Simulation summary

## Fr7Fe2Cl11 (C2/m, No. 12)
r²SCAN+U+rVV10 results
density: 5.17 g/cm³
energy above competing phases: 43 meV/atom

## Tl3PO4 (P6_3, No. 173)
PBE results
density: 6.51 g/cm³
energy above competing phases: -179 meV/atom
cohesive energy: 4.28 eV/atom